γ′-tetrairon mononitride, AFM stacking of FM (111) layers by PW91 -> average DOS within approximately ±0.4 eV of the Fermi level 1.334 states/eV per atom, maximum site-projected spin moment 2.735 Bohr magnetons; vs lab value: Fe4N (γ', Pm-3m): ordered moment 2.01 μB (for Fe, Fe(II) face-centre site, neutron or hyperfine field)
TaMoN2 (P-6) by r²SCAN -> average DOS within approximately ±0.4 eV of the Fermi level 0.429 states/eV per atom
In2B4N5As (P3m1, trigonal) by rSCAN (remark: doubtful: the k-mesh, or the interpolation on it, may be too coarse) -> average DOS within approximately ±0.4 eV of the Fermi level 0.188 states/eV per atom
LiSr3IrO6 (R-3c, rhombohedral), ε_biax = +1% in the (0001) plane by TPSS -> average DOS within approximately ±0.4 eV of the Fermi level 0.355 states/eV per atom, spin polarization near the Fermi level -64.03 %, maximum site-projected spin moment 1.106 Bohr magnetons
HfNbAlC (P-6m2, hexagonal), ordered, space group P-6m2, 33% unlike pairs by r²SCAN+SOC -> average DOS within approximately ±0.4 eV of the Fermi level 0.299 states/eV per atom
CeNO4 (I41/amd) by GGA-PBE (remark: doubtful) -> average DOS within approximately ±0.4 eV of the Fermi level 0.749 states/eV per atom, spin polarization near the Fermi level 95.50 %
HfNbTi2O8 (C222, orthorhombic) by GGA-PBE (remark: doubtful: the average over energy may be far from the value at the Fermi level itself, and can even change the other way) -> average DOS within approximately ±0.4 eV of the Fermi level 0.347 states/eV per atom, spin polarization near the Fermi level 49.49 %
Ta2NbCo9 (P-3m1, trigonal), at 10 GPa by r²SCAN -> average DOS within approximately ±0.4 eV of the Fermi level 0.796 states/eV per atom